Computed values

* low-density non-crystalline InGaZnO4 (mass density 5.24 g/cm³), O atom (neighbours Ga at 1.87 Å (which has 4 O), In at 2.02 Å (4 O), Zn at 2.17 Å (4 O); 1.84 Å from the defect) at an O vacancy (charge +2; the missing O was bonded to 1 In, 2 Ga and 1 Zn; nearest metals Ga at 1.9 Å, Ga at 2.0 Å, Zn at 2.1 Å, In at 2.5 Å and Zn at 3.7 Å), spectral broadening 1 eV, measured ZnO peak used as the energy calibration standard: r2SCAN with a full core hole (remark: such values missed their lab check; a learned potential made the glass; includes a lasting rearrangement of the glass) onset of the O K-edge absorption (where the cross-section reaches 0.25 Mb) 530.68 eV, centroid of the O K-edge absorption (over 528 to 548 eV) 538.44 eV, peak energy of the O K-edge absorption (1st of 3 peaks) 532.9 eV, peak energy of the O K-edge absorption (2nd of 3 peaks) 536.3 eV, peak energy of the O K-edge absorption (3rd of 3 peaks) 543.8 eV
* aqueous oxidation of the Si-Si bond of SiH-Si at a corner of a ten-atom cage cut from silicon and capped with H, as on a (111) face (a cluster model of silicon) by peracetic acid, extra explicit H2O: 3, etchant: 1 mol/L, mechanism: one-step oxidation: ωB97M-V/SMD//B3LYP-D4 (remark: this method missed its lab check) gas-phase electronic part of the Gibbs energy barrier at 25 °C 132.0 kJ/mol, continuum solvation part of the Gibbs energy barrier at 25 °C -61.8 kJ/mol, zero-point part of the Gibbs energy barrier at 25 °C -1.2 kJ/mol, thermal enthalpy part of the Gibbs energy barrier at 25 °C 3.0 kJ/mol, entropic (-TΔS) part of the Gibbs energy barrier at 25 °C 49.5 kJ/mol
* EtI adsorbed on Si(100)-(2×1), with one Cl on each dimer atom, not dissociated, surface concentration 0.85E14 cm-2: r2SCAN+rVV10 net Bader charge on the adsorbate 0.02 e, vacuum level shift on adsorption 0.16 eV
* two-atom system of uncharged Cl and Sc in free space, most stable electronic state found: scalar-relativistic r2SCAN energy of the next electron configuration found above the lowest (1.2 Å apart) 0.01 eV, energy of the next electron configuration found above the lowest (1.3 Å apart) 0.66 eV, energy of the next electron configuration found above the lowest (1.4 Å apart) 0.71 eV, energy of the next electron configuration found above the lowest (1.5 Å apart) 0.65 eV, energy of the next electron configuration found above the lowest (1.6 Å apart) 0.53 eV, energy of the next electron configuration found above the lowest (1.8 Å apart) 0.18 eV
* 2H-tungsten diselenide, substitutional beryllium on the tungsten site: r2SCAN+rVV10 (remark: this charge state isn't settled) Bader charge of the Be atom (defect charge -3) 1.60 e
* the sublimation 1/2 Al2(C2H6NO)2(Et)4(s) → AlC6H16NO(g) (C2H6NO has SMILES NCC[O-]), molecular crystal, space group P21/c, 2 formula units per primitive cell: PBE0-D4//rev-vdW-DF2 (remark: the same calculation in rev-vdW-DF2 missed its lab check on differences between like compounds) static sublimation energy (no vibrations) 146.4 kJ/mol, sublimation enthalpy at 298 K 141.1 kJ/mol
* amorphous SiO2 surface bearing 4.1 OH groups per nm², reaction SiMe2(nBu)(NMe2) → SiC8H21N(H)* (in which the surface's O-H bond parts, with what it took from the surface in brackets; SiMe2(nBu)(NMe2) = butyl(dimethylamino)dimethylsilane), 1.45 nm² surface unit cell, gas-phase pressure of 10 Pa: transition-state theory on optB88-vdW//r2SCAN+rVV10 (remark: r2SCAN+rVV10 missed its lab check on sticking probabilities; one patch of a glass that a learned potential made; the saddle may be that of another motion; the slab has a lower form) log10 of the rate constant of the reaction from the adsorbed state in s⁻¹ (250 °C) 9.2
* gas-phase electron-impact dissociative ionization e + WO2(NH2)2 → WO(NH2)2⁺ + O + 2e: PBE0-D3(BJ)//ωB97X-D3(BJ) (remark: not checked against measurements) thermochemical threshold energy at 0 K 14.13 eV
* NiSi (nickel monosilicide) (Pnma), substitutional ruthenium on the silicon site, Δμi ≤ 0 and vacancy E_f ≥ 0 as the only bounds on the rich limits, no limits from other compounds: PBEsol on r2SCAN geometries (remark: not checked against measurements) solution energy (Ni-rich, Ru from bulk Ru) 1.51 eV, solution energy (Si-rich, Ru from bulk Ru) 2.69 eV
* amorphous Si3N4 with 4.3 NH2 and 4.3 NH per nm², reaction [C5H7O2]* + HfCp(OMe)3 → OMe* + [C5H7O2]Hf(C5H5)(OMe)2 (HfCp(OMe)3 = (cyclopentadienyl)trimethoxohafnium) at a full inhibitor layer of acetylacetone (enol) (bound by Hacac + NH2* → C5H7O2* + NH3; 3.4 per nm²), less one molecule per cell,, 1.16 nm² cell: r2SCAN+rVV10 (remark: an unconfirmed saddle; one patch of a glass that a learned potential made; the slab has a lower form) reacting Hf-O distance at the transition state (shorter of two) 2.17 Å, reacting Hf-O distance at the transition state (longer of two) 3.29 Å, reacting O-Si distance at the transition state (shorter of two) 1.85 Å, reacting O-Si distance at the transition state (longer of two) 2.59 Å
* clean (110) face of InAs, reaction Ga(CH3)3(g) → Ga(CH3)2* + CH3* (dissociative adsorption; Ga(CH3)2 goes to the As atom and CH3 to the In atom) at two bonded surface atoms (bare In and bare As), A = 1.57 nm² per surface cell: r2SCAN+rVV10 length of the new Ga-As bond in the product 2.40 Å, length of the new C-In bond in the product 2.17 Å
* ZrP (zirconium monophosphide) (Fm-3m): PBEsol (remark: not checked against measurements) ballistic conductance per area (across the (001) plane) 0.696 ×10¹⁵ S/m², ballistic conductance per area (across the (110) plane) 0.799 ×10¹⁵ S/m², ballistic conductance per area (across the (111) plane) 0.847 ×10¹⁵ S/m², ballistic conductance per area (mean over all planes) 0.795 ×10¹⁵ S/m²
* reaction TiCpN* + H* → TiN* + CpH* on N/Ti-terminated TiN(100): rev-vdW-DF2 (remark: this method puts whole depositions too far uphill) reaction energy (each species adsorbed separately) 1.74 eV
* amorphous Al2O3 surface bearing 7.2 OH groups per nm², reaction C2H2N3* + H* → triazole at a full inhibitor layer of 1,2,4-triazole (bound by triazole + OH* → C2H2N3* + H2O; 2.7 per nm²), A = 1.11 nm² per cell: r2SCAN+rVV10 (remark: one patch of a glass that a learned potential made; the slab has a lower form) Bader charge of the reacting O atom at the transition state -1.58 e, Bader charge of the reacting H atom at the transition state 0.56 e
* intermediate in the aqueous cleavage of the In-N bond of In(OH)2(H2O)-NHIn(OH)2(H2O) (a cluster model of InN) by H2O2 (keeping its O-O bond), 3 further explicit waters, etchant at 1 mol/L, a path on which the metal first binds the new group; at this point: with the bond whole and a new group other than water on the metal: B3LYP-D4/C-PCM In-N distance (bond to the leaving group) 2.178 Å
* gas-phase dissociative electron attachment e⁻ + AlMe(OMe)2 → AlMe(OMe) + OCH3⁻: r2SCAN-D4//ωB97X-D3(BJ) (remark: not checked against measurements) thermochemical threshold energy at 0 K 3.23 eV
* Ru(0001) slab with an adatom, reaction Ru(HCOO)* + HCOOH(g) → Ru(HCOO)2* + 0.5 H2(g) at the added Ru atom (originally bonded to 3 Ru), surface area of 1.57 nm² per cell: r2SCAN+rVV10 (remark: not checked against measurements; its electronic state is in doubt) reaction energy of the ligand's uptake -1.32 eV
* MoSi2 (I4/mmm), slip by 1/2[1-11] on (110), between atomic planes 2.28 Å apart, under 2% compressive biaxial strain in the plane: PBEsol on r2SCAN geometries (remark: not checked against measurements) unstable stacking fault energy (relaxed only along the normal) 2490 mJ/m²
* Cl on O's site in amorphous In-Zn oxide (In:Zn = 1:1), mean over sites: HSE06 (relaxed in HSE06) (remark: a learned potential made the glass; not checked against measurements; the sites that gave a value needn't be typical) reaction energy of filling the O vacancy (negative if favourable) (from ½Cl2, charge 0 when empty and +1 when filled, Fermi level at the conduction band minimum) -2.00 eV, reaction energy of filling the O vacancy (negative if favourable) (from ½Cl2, charge +2 when empty and +1 when filled, Fermi level at the conduction band minimum) -1.69 eV
* the gas-phase dissociative ionization e⁻ + Hf(NMe2)2(OH) → Hf(NMe2)(OH)⁺ + NMe2 + 2 e⁻: B2GP-PLYP-D3(BJ)//ωB97X-D3(BJ) (remark: not checked against measurements) thermochemical threshold energy at 0 K 9.80 eV
* Br2 adsorbed on the fluorinated m-HfO2(-111) surface with a surface F density of 18.3 nm⁻², not dissociated, surface concentration 0.76E14 cm-2: r2SCAN+rVV10 (remark: not checked against measurements; the surface is metastable, as it has a lower form) adsorption energy (negative if bound) -0.45 eV
* polar orthorhombic (Pca21) ZrO2 with Ba on 6.25% of the cation sites and W on 6.25% of the cation sites, stress-free, one quasi-random Zr28Ba2W2O64 cell, single domain, axis 1 the long one and 3 along the polarization as counted from fluorite: HSE06 (remark: not checked against measurements; the polar phase is strongly distorted; uncertain, as one strain is very soft) piezoelectric constant d31 -31.2 pm/V, piezoelectric constant d32 10.1 pm/V, piezoelectric constant d15 -12.9 pm/V, piezoelectric constant d24 31.7 pm/V
* gaseous GeCpCl3⁺, doublet, cation of: trichloro(cyclopentadienyl)germane: ωB97X-D3(BJ) largest Cl-Ge-Cp angle 117 degrees
* gaseous PEt3, name: triethylphosphine: CCSD(T)//ωB97X-D3(BJ) (remark: not checked against measurements) adiabatic ionization energy 7.58 eV
* amorphous WO3 with 4.1 OH per nm² (a model of tungsten's native oxide), reaction [C4H9O3P]H* + Ru(EtCp)2 → [C4H9O3P]Ru(EtCp)* + EtCpH (Ru(EtCp)2 = bis(ethylcyclopentadienyl)ruthenium) at a full inhibitor layer of butylphosphonic acid (bound by BuPO3H2 + OH* → PC4H10O3* + H2O; 1.4 per nm²), less one molecule per cell,, 1.46 nm² cell, gas at 10 Pa: transition-state theory on optB88-vdW//r2SCAN+rVV10 (remark: not checked against measurements; one patch of a glass that a learned potential made; the product can fall back, so it assumes a further step that takes 1 s; with estimated vibrations) log10 of the net rate per site in s⁻¹, ignoring competing reactions (150 °C) -15.0, log10 of the net rate per site in s⁻¹, ignoring competing reactions (250 °C) -11.7, log10 of the net rate per site in s⁻¹, ignoring competing reactions (350 °C) -8.6
* the gas-phase ion-pair formation e⁻ + APTES → CH3CH2OSi(CH2CH2CH2)(OCH2CH3)2⁺ (rearranged) + NH2⁻ + e⁻, parent molecule: (3-aminopropyl)triethoxysilane: ωB97M-V//ωB97X-D3(BJ) (remark: not checked against measurements) thermochemical threshold energy at 0 K 8.47 eV
* unstrained Si0.5Ge0.5(001) with an overlayer of SiO2, Ge atom (bonded to 2 Si at 2.41 to 2.47 Å and 1 Ge at 2.50 Å; 0.0 Å from the defect's centre; 1.0 Å into the Si0.5Ge0.5 from the interface) at a Ge dangling bond (backed by two Si and one Ge) (charge -1; 1.0 Å into the Si0.5Ge0.5 from the interface) in a stack: r2SCAN ΔSCF on HSE06 geometries (remark: atoms' shifts narrowly missed their lab check; one small model of the interface; the alloy is an ordered stand-in) core-level Ge 2p binding-energy shift (relative to the same atom without the defect) -1.30 eV
* polar dissociation of As2H4(g) to AsH2⁺ + AsH2⁻ by electron collision, parent molecule: diarsane: r2SCAN-D4//ωB97X-D3(BJ) (remark: not checked against measurements) thermochemical threshold energy at 0 K 10.50 eV
* SiCl3N(CH3)2(ads) → SiCl2N(CH3)2(ads) + Cl(ads) on CoSi(100) with mixed Co/Si termination: harmonic transition-state theory on optB88-vdW//rev-vdW-DF2 (remark: the same calculation in rev-vdW-DF2 missed its lab check on barriers; DFT didn't follow the whole path) log10 of the backward rate constant in s⁻¹ (300 °C, per site at unit coverages) -1.6, log10 of the reaction probability per collision from the gas (300 °C) -0.2
* gaseous Cu(iPr-amd), 10 Pa in 100 Pa of N2, iPr-amd: N,N'-diisopropylacetamidinate: unimolecular rate theory on ωB97M-V//PBE0-D3(BJ) (remark: this method missed its lab check on main-group rates; the vapour is mostly oligomers, which may decompose faster; faster routes may be missing) log10 of the total one-step unimolecular decomposition rate by way of monomers in s⁻¹ (100 °C) -19.2, log10 of the total one-step unimolecular decomposition rate by way of monomers in s⁻¹ (200 °C) -9.6, log10 of the total one-step unimolecular decomposition rate by way of monomers in s⁻¹ (300 °C) -4.0, log10 of the total one-step unimolecular decomposition rate by way of monomers in s⁻¹ (400 °C) -0.7, temperature at which the total one-step unimolecular decomposition rate by way of monomers reaches 0.01 s⁻¹ 355 °C
* clean Cu(111), reaction HfCp(NMe2)3 → C11H22HfN3* + H* (by C-H scission; HfCp(NMe2)3 = (cyclopentadienyl)tris(dimethylamido)hafnium) at a full inhibitor layer of 1-hexyne (bound by BuCCH → C6H9* + ½ H2; 6.1 per nm²), less one molecule per cell,, 1.48 nm² surface unit cell, gas-phase pressure of 10 Pa: transition-state theory on rev-vdW-DF2//r2SCAN+rVV10 (remark: not checked against measurements; a surface atom is drawn up, over an unknown barrier; from a constrained structure, not a true saddle; with estimated vibrations) Arrhenius activation energy of the reaction from the adsorbed state (250 °C) 3.16 eV, log10 of the rate constant of the reaction from the adsorbed state in s⁻¹ (250 °C) -17.7, log10 of the reaction probability per collision (250 °C) -32.0
* the reactant complex of the gas-phase reaction MoCl5 + Si(NH2)(OSiH3)3 → Mo(NHSi(OSiH3)3)Cl4 + HCl, doublet; second reactant: a molecular model of an amino group on oxide; surface modeled: silicon oxynitride: ωB97X-D3(BJ) Mo-Cl distance (bond that the reaction breaks) 2.26 Å, Mo-Cl Mayer bond order (bond that the reaction breaks) 1.15, H-N distance (bond that the reaction breaks) 1.02 Å, H-N Mayer bond order (bond that the reaction breaks) 0.91, Mo-N distance (bond that the reaction forms) 2.27 Å, Mo-N Mayer bond order (bond that the reaction forms) 0.48